Calculated properties

| Formula | Symmetry | System | Functional | N(E) within ~0.4 eV of E_F [states/eV per atom] |
|---|---|---|---|---|
| trigonal Y3Ni2AuIn3 | P31m | neutral nickel vacancy defect (Vac_{Ni}), 27-atom cell | DFT-r2SCAN | 0.576 |